(110)-oriented ZrTi2Ga4 surface in I4/mmm, No. 139, terminated by Ga over 2 Ti by r²SCAN -> work function 4.5 eV